Calculated properties

According to transition-state theory on r2SCAN+rVV10, the reaction O-Hf(C5H5)(OH)2* + H2O → O-Hf(OH)3* + CpH (co-reactant's ligand exchange; following O-H* + HfCp(NMe2)3 → O-Hf(C5H5)(NMe2)2* + HNMe2 and then O-Hf(C5H5)(NMe2)2* + H2O → O-Hf(C5H5)(NMe2)(OH)* + HNMe2 and then O-Hf(C5H5)(NMe2)(OH)* + H2O → O-Hf(C5H5)(OH)2* + HNMe2; the grafted Hf is bonded to one O of the surface) on hydroxylated α-cristobalite SiO2(101) with 4.9 single silanols per nm² (1.63 nm² cell) (remark: this method missed its lab check on barriers; a higher saddle may lie on the way) has a common logarithm of the barrier-crossing frequency per free site, in s⁻¹, from the gas at 1 Torr and 100 °C of -3.6, a common logarithm of the barrier-crossing frequency per free site, in s⁻¹, from the gas at 1 Torr and 200 °C of -2.3, a common logarithm of the barrier-crossing frequency per free site, in s⁻¹, from the gas at 1 Torr and 300 °C of -1.5, a common logarithm of the barrier-crossing frequency per free site, in s⁻¹, from the gas at 1 Torr and 400 °C of -0.9, a log10 of the rate constant in s⁻¹ from the adsorbed state at 100 °C of -2.0 and a log10 of the rate constant in s⁻¹ from the adsorbed state at 200 °C of 1.2.
According to transition-state theory on ωB97M-V//r2SCAN+rVV10, the reaction Si-H* + GaMe3 → Si-GaMe2* + CH4 (ligand exchange on a hydrogen-ended surface) on H-saturated Si(100)-(2×1) dimer surface, one H per dimer atom (1.18 nm² cell) (remark: not checked against measurements) has a common logarithm of the barrier-crossing frequency per free site, in s⁻¹, from the gas at 1 Torr and 100 °C of -12.5, a common logarithm of the barrier-crossing frequency per free site, in s⁻¹, from the gas at 1 Torr and 200 °C of -9.8, a common logarithm of the barrier-crossing frequency per free site, in s⁻¹, from the gas at 1 Torr and 300 °C of -8.0, a common logarithm of the barrier-crossing frequency per free site, in s⁻¹, from the gas at 1 Torr and 400 °C of -6.7, a log10 of the rate constant in s⁻¹ from the adsorbed state at 100 °C of -6.0 and a log10 of the rate constant in s⁻¹ from the adsorbed state at 200 °C of -2.1.
According to transition-state theory on HSE06-D3(BJ)//r2SCAN+rVV10 with a ωB97M-V cluster correction, the etch step (*Ge)2(*SiCl)GeCl + HCl(g) → (*Ge)2GeCl2 + *SiHCl (HCl breaking the Ge-Si dimer bond) on Cl-terminated Si0.5Ge0.5(100)-(2×1) with one Cl per dimer atom (at the Ge that starts bonded to Cl at 2.16, Ge at 2.44, Ge at 2.45 and Si at 2.47 Å, whose 2.47 Å bond breaks, 1.22 nm² cell) (remark: r2SCAN+rVV10 missed its lab check on barriers; one random arrangement of the alloy) has a log10 of the elementary-step rate per free surface site in s⁻¹ from the gas at p = 1 Torr and T = 25 °C of -27.0, a log10 of the elementary-step rate per free surface site in s⁻¹ from the gas at p = 1 Torr and T = 250 °C of -14.2, a log10 of the elementary-step rate per free surface site in s⁻¹ from the gas at p = 1 Torr and T = 600 °C of -7.3 and a log10 of the rate constant in s⁻¹ for reaction from the adsorbed state at 25 °C of -20.3.